Computed values

compound  functional  remark  hopping diffusion barrier in the easiest direction [eV]
single W adatom on Ir(1 ML, pseudomorphic)/Cu(111)  RPBE  not checked against measurements; the adatom is metastable, as it's lower once it enters or rearranges the surface; the adatom is partly embedded, or the surface buckles under it; the added element's arrangement is assumed  0.524